formula & symmetry & theory & remark & heat of formation [eV atom⁻¹] \\
\hline
RuTi$_5$ & P4/mmm & DFT (r2SCAN) & - & -0.24 \\
BiIn$_4$P$_2$Sb & P3m1 & RPA@r2SCAN & - & -0.11 \\
AgAlIn$_2$ & Amm2 & hybrid DFT (HSE06) & doubtful: it includes the strain energy of another functional's geometry & 0.06 \\
CdIrZn2 & I-4m2 & PET-OMat-S (machine-learned potential) & - & -0.06 \\